{"formula": "cubic MnPd7", "sg": "Fm-3m", "xc": "r2SCAN, with independent particles", "k_film(193 nm)": 1.62, "n (film, λ = 193 nm)": 0.91}
{"formula": "orthorhombic Al2GaN3", "sg": "Cmc21", "xc": "r2SCAN with the gap of HSE06, with independent particles", "k_film(193 nm)": 0.23, "n (film, λ = 193 nm)": 2.64}